An O atom (bonded to 1 Si at 1.66 Å and 1 Al at 1.70 Å with an angle of 148°; 3.3 Å from the defect's centre; 1.2 Å into the amorphous Al2SiO5 from the interface at the N face (000-1) of GaN) at an N dangling bond (backed by three Ga) with O in place of the N (charge 0; 1.2 Å into the GaN from the interface at the N face (000-1) of GaN) in a stack of Al2SiO5 on GaN(0001) was studied in HSE06 (remark: one small model of the interface), where its q_IAO(O) in the ground state equals -0.91 e.
Within rev-vdW-DF2//r2SCAN+rVV10, OH adsorbed on GaN(10-10), with one OH on each top Ga and one H on each top N (coverage 1.01 per nm², reacted: OH2 (with H from the surface, unbound)) (remark: not checked against measurements; other products may be lower) is found to have an E_ads for reactive adsorption from the gas phase (negative if exothermic) of -1.18 eV.
The S–Li complex (S(O)–Li(Ga)) in monoclinic gallium oxide (charge -1, spin 1/2, on the Ga site with 4 O at a mean 1.84 Å and the O site with 3 Ga at a mean 1.91 Å, about Cs symmetry, nucleus: Ga with 4 O at 1.79 to 1.88 Å, 3.36 Å from the atom with the most spin, mean of 2 alike) was studied in HSE06 (remark: this charge is never the stable one; the isotropic part lacks core polarization), where its ⁶⁹Ga A-tensor eigenvalue of least magnitude equals -9.05 MHz, its ⁶⁹Ga A-tensor eigenvalue of intermediate magnitude equals -9.78 MHz and its gallium-69 hyperfine parameter along the principal axis of strongest coupling equals -10.1 MHz.
the reaction Si3H8* → SiH3SiH2* + SiH3* on Ni/Si-terminated NiSi(111) precovered with 1.9 Me-amd per nm² (1.54 nm² cell, Me-amd: N,N'-dimethylacetamidinate) was studied in harmonic transition-state theory on optB88-vdW//rev-vdW-DF2 (remark: the same calculation in rev-vdW-DF2 missed its lab check on clean surfaces' barriers; the layer rearranges into a higher form than its reference, and a lower one may exist; an adsorbed state may be short-lived; it may split as it lands; the search may have missed a lower arrangement of the layer; the barrier may be far too high, as the top wasn't joined to the reactant; no saddle, as the path falls straight to the products), where its log10 of the forward rate coefficient in s⁻¹ at 200 °C equals 5.8, its log10 of the forward rate coefficient in s⁻¹ at 300 °C equals 6.8 and its log10 of the forward rate coefficient in s⁻¹ at 400 °C equals 7.5.